Within ωB97X-D3(BJ), a reaction intermediate of ZnCl2 + BH3 → ZnHCl + BH2Cl (ligand exchange, gas phase) (singlet state, old and new bonds both present) is found to have a B-Cl distance (bond that the reaction forms) of 2.01 Å and a B-Cl Mayer bond order (bond that the reaction forms) of 0.62.
Within ωB97X-D3(BJ), gaseous BCl2(NH3)⁺ (singlet, cation of: amminedichloroboron) is found to have a B-Cl distance (center to ligand) of 1.699 Å, a B-N distance of 1.569 Å, a Cl-B-Cl angle of 128 degrees and a Cl-B-N angle of 116 degrees.